{"formula": "marcasite-type RuN₂", "xc": "r2SCAN meta-GGA", "largest N–ligand distance in the first coordination shell [Å]": 1.331}
{"formula": "monoclinic InGa₃As₃N", "sg": "Pm", "case": "under uniaxial strain of +3.6% in the [001] direction", "xc": "r2SCAN meta-GGA", "largest N–ligand distance in the first coordination shell [Å]": 1.988, "average transverse strain [%]": -0.807}
{"formula": "γ-P₃N₅", "case": "under uniaxial strain of -3% in the [100] direction", "xc": "r2SCAN meta-GGA", "largest N–ligand distance in the first coordination shell [Å]": 1.715, "average transverse strain [%]": 0.249}
{"formula": "monoclinic Sr₂N₂Cl", "sg": "C2/c", "case": "ε_biax = -1% in the (001) plane", "xc": "r2SCAN meta-GGA", "largest N–ligand distance in the first coordination shell [Å]": 1.313, "lattice strain perpendicular to the (001) planes [%]": 0.672}
{"formula": "orthorhombic Al₃NPAs", "sg": "Imm2", "case": "ε_biax = -1% in the (001) plane", "xc": "r2SCAN meta-GGA", "largest N–ligand distance in the first coordination shell [Å]": 2.022, "lattice strain perpendicular to the (001) planes [%]": 1.185}
{"formula": "orthorhombic ScGaAlN₃", "sg": "Imm2", "case": "under uniaxial strain of -0.75% in the [010] direction", "xc": "DFT (PBEsol)", "largest N–ligand distance in the first coordination shell [Å]": 2.192, "average transverse strain [%]": 0.208}
{"formula": "monoclinic Sr₆AsN", "sg": "C2/m", "case": "under uniaxial strain of -3% in the [100] direction", "xc": "r2SCAN meta-GGA", "largest N–ligand distance in the first coordination shell [Å]": 2.690, "average transverse strain [%]": 1.351}
{"formula": "monoclinic YScAl₂N₄", "sg": "P2/m", "case": "ε_biax = +2.4% in the (001) plane", "xc": "r2SCAN meta-GGA", "largest N–ligand distance in the first coordination shell [Å]": 2.344, "lattice strain perpendicular to the (001) planes [%]": -0.935}
{"formula": "orthorhombic Mg₂GaPN₄", "sg": "Pmn2₁", "xc": "r2SCAN meta-GGA", "largest N–ligand distance in the first coordination shell [Å]": 1.679}
{"formula": "monoclinic In₄AlGaN₆", "sg": "Pm", "case": "under uniaxial strain of -1% in the [100] direction", "xc": "HSE06 hybrid DFT", "largest N–ligand distance in the first coordination shell [Å]": 2.174, "average transverse strain [%]": 0.298}
{"formula": "orthorhombic Be₂PN₃", "sg": "Cmc2₁", "case": "under uniaxial strain of -0.75% in the [001] direction", "xc": "r2SCAN meta-GGA", "largest N–ligand distance in the first coordination shell [Å]": 1.836, "average transverse strain [%]": 0.090}
{"formula": "Ga2AlNP2", "sg": "Imm2", "case": "-2% biaxial strain in the (001) plane", "xc": "r2SCAN meta-GGA", "largest N–ligand distance in the first coordination shell [Å]": 2.082, "lattice strain perpendicular to the (001) planes [%]": 2.085}
{"formula": "orthorhombic ordered Sc₀.₅In₀.₂₅Ga₀.₂₅N", "sg": "Amm2", "case": "under uniaxial strain of -1.2% in the [100] direction", "xc": "r2SCAN meta-GGA", "largest N–ligand distance in the first coordination shell [Å]": 2.166, "average transverse strain [%]": 0.369}
{"formula": "SnGe2N4", "sg": "Imma", "case": "+1.5% biaxial strain in the (010) plane", "xc": "r2SCAN meta-GGA", "largest N–ligand distance in the first coordination shell [Å]": 2.160, "lattice strain perpendicular to the (010) planes [%]": -0.632}
{"formula": "Y2AlN3", "sg": "Immm", "case": "+1.6% biaxial strain in the (010) plane", "xc": "r2SCAN meta-GGA", "largest N–ligand distance in the first coordination shell [Å]": 2.489, "lattice strain perpendicular to the (010) planes [%]": -1.161}
{"formula": "orthorhombic ordered In₀.₅Al₀.₅N", "sg": "Pmn2₁", "case": "under uniaxial strain of +0.8% in the [010] direction", "xc": "r2SCAN meta-GGA", "largest N–ligand distance in the first coordination shell [Å]": 2.181, "average transverse strain [%]": -0.251}
{"formula": "orthorhombic ordered Ga₀.₅Al₀.₅N", "sg": "Pmc2₁", "case": "ε_biax = -3% in the (001) plane", "xc": "r2SCAN meta-GGA", "largest N–ligand distance in the first coordination shell [Å]": 1.951, "lattice strain perpendicular to the (001) planes [%]": 1.469}
{"formula": "orthorhombic Mg₂PN₃", "sg": "Cmc2₁", "case": "ε_biax = -1% in the (100) plane", "xc": "r2SCAN meta-GGA", "largest N–ligand distance in the first coordination shell [Å]": 1.680, "lattice strain perpendicular to the (100) planes [%]": 0.705}
{"formula": "monoclinic ordered Sc₀.₅In₀.₅N", "sg": "C2/m", "case": "under uniaxial strain of +1.2% in the [001] direction", "xc": "r2SCAN meta-GGA", "largest N–ligand distance in the first coordination shell [Å]": 2.375, "average transverse strain [%]": -0.279}
{"formula": "monoclinic La₄N₂S₃", "sg": "C2/c", "case": "under uniaxial strain of -3% in the [010] direction", "xc": "r2SCAN meta-GGA", "largest N–ligand distance in the first coordination shell [Å]": 2.376, "average transverse strain [%]": 1.379}
{"formula": "monoclinic Hf₃N₄", "sg": "C2/m", "case": "ε_biax = -2.25% in the (001) plane", "xc": "r2SCAN meta-GGA", "largest N–ligand distance in the first coordination shell [Å]": 2.350, "lattice strain perpendicular to the (001) planes [%]": 1.378}
{"formula": "monoclinic ordered Sc₀.₂₅In₀.₂₅Al₀.₅N", "sg": "C2/m", "case": "at p = 6 GPa", "xc": "r2SCAN meta-GGA", "largest N–ligand distance in the first coordination shell [Å]": 2.252, "dilatation ΔV/V [%]": -2.440}
{"formula": "monoclinic Hf₂ZrTi₃N₆", "sg": "C2/m", "case": "at p = 12 GPa", "xc": "r2SCAN meta-GGA", "largest N–ligand distance in the first coordination shell [Å]": 2.230, "dilatation ΔV/V [%]": -3.970}